Calculated properties

| Crystal | Symmetry | Theory | Remark | net magnetic moment μ [μB/atom] |
|---|---|---|---|---|
| Li2 O4 Sc1 Y1 | P2/c | DFT (r2SCAN) | - | 0.00 |
| double perovskite Ca2InOsO6 | - | DFT (r2SCAN) | - | 0.00 |
| B1 Ba2 H1 N2 | Cmcm | r2SCANh | - | 0.00 |
| Au1 Cs1 Mg1 Te2 | Cmme | DFT (r2SCAN) | - | 0.00 |
| YTh2H6 | I4/mmm | r2SCAN+rVV10 | - | 0.00 |
| ZnPt2RhO6 | Cmmm | DFT (r2SCAN) | the magnetic order is undecided | 0.04 |
| Al1 Na1 O4 Si1 | P-6 | DFT (r2SCAN) | - | 0.00 |
| Cl2 Mg1 | Fm-3m | DFT-PBE | - | 0.00 |
| Au2 Rb1 Sb1 | P6222 | hybrid DFT (HSE06) | - | 0.00 |
| Li1 P2 Se6 Ti1 | C2 | r2SCAN+rVV10 | - | 0.00 |
| NaBaH3 | Imma | DFT (r2SCAN) | - | 0.00 |
| O3 S3 Ti1 Zr2 | P31m | r2SCAN+D4 | - | 0.00 |